First-principles data

SnCoRhTi (F-43m, cubic)
functional: DFT-LDA
remark: not the ground state
DOS near E_F (about ±0.2 eV): 1.062 states/eV per atom
mean Fermi velocity ⟨v_F⟩: 1.799 10⁵ m/s
spin polarization P close to the Fermi level: -19.29 %
highest spin magnetic moment among all atomic sites: 0.884 μB

LaCo (P63/mmc), neutral Co-on-La antisite, 32-atom cell
functional: DFT (PBEsol)
DOS near E_F (about ±0.4 eV): 0.919 states/eV per atom
spin polarization P close to the Fermi level: -10.85 %
highest spin magnetic moment among all atomic sites: 1.504 μB

Au2RhY (P4/mmm, tetragonal)
functional: r2SCAN meta-GGA
DOS near E_F (about ±0.4 eV): 0.178 states/eV per atom

ordered Ta0.5Nb0.5Mo(010) surface (Cmm2, orthorhombic), 6.9 Å thick film
functional: rev-vdW-DF2
work function: 4.90 eV

LaIr2PdAl4 (R-3m), (10-10) surface, 4.9 Å film
functional: BLYP
remark: doubtful: it includes the strain energy of another functional's geometry
surface energy γ: 0.98 J/m2

ZnCaP(110) surface (C2/m, monoclinic), 7.4 Å thick film
functional: DFT (PBEsol)
VBM depth below vacuum: 3.88 eV

AlYGeO5 (Pbam, orthorhombic), In atom occupying an Al lattice site, 1/4 substitution
functional: DFT-LDA
remark: doubtful: it includes the strain energy of another functional's geometry
ΔE_sub: 5.58 eV

InCu3Ag (P-1, triclinic), neutral Cu-on-In antisite, supercell of 30 atoms
functional: DFT (PBEsol)
average outward displacement of the defect's nearest neighbors: -0.066 angstrom
max. displacement of host atoms: 0.179 angstrom